DFT results

1. CH₃C(O)₂CHC(CH₂)O adsorbed on the Mo(111) surface: rev-vdW-DF2 smallest bond length between C of the adsorbate and Mo of the surface 2.31 Å, smallest bond length between O of the adsorbate and Mo of the surface 1.93 Å, length of the longest C-C bond within the adsorbed species 1.53 Å, longest C–O bond in the adsorbed species 1.45 Å